Simulation summary

r²SCAN predicts that the (110) surface plane of Ca$_2$MgPAs (Cmc2$_1$) (12.2 Å thick) has an ionization potential of 3.22 eV.

r2SCAN+rVV10 predicts that a nanosheet of HfSn$_2$S$_4$Se$_2$ (C2/m) (2-layer-thick film) has an ionization potential of 6.35 eV.

HSE12 predicts that the (001) surface plane of GeSi$_3$ (Pmmn) (5.5 Å layer with hydrogen surface passivation) has an ionization potential of 5.89 eV.

HISS+SOC predicts that the (010) surface of In3BAs2Sb2 (Cm) (8.4 Å film) has an ionization potential of 5.24 eV.

PBEsol+D3(BJ) gives the (010) surface plane of Sr$_2$PbSnO$_6$ (P2$_1$/c) (11.8 Å thick) an ionization potential of 6.04 eV.

PBEsol gives the (100) surface plane of BaMnAs$_2$O$_8$ (C2/m) (8.1 Å thick) (remark: not the ground state) an ionization potential of 6.44 eV.

rVV10 gives a nanosheet of Mo$_2$SSe$_2$Te (C2/m) (1 layer thick) (remark: doubtful) an ionization potential of 5.05 eV.

HSE06 predicts that the (101) surface plane of Rb$_2$TeCl$_6$ (I4/m) (5.9 Å thick) has an ionization potential of 6.71 eV.

HISS gives the (10-11) surface plane of α-quartz GeO$_2$ (10.3 Å thick) an ionization potential of 9.32 eV.

r2SCAN+D3(BJ) predicts that a nanosheet of Sn$_4$GeSe$_{10}$ (C2/m) (2-layer-thick film) has an ionization potential of 6.20 eV.

optPBE-vdW predicts that the neutral S vacancy (site 8 of 9) in a sheet of W$_2$Mo$_3$S$_9$Se (cell size N$_{atoms}$ = 30) (remark: doubtful) has an ionization potential of 5.74 eV.

N12 predicts that the (100) surface plane of BaCaTe$_4$ (P4/nbm) (13.8 Å thick) has an ionization potential of 4.15 eV.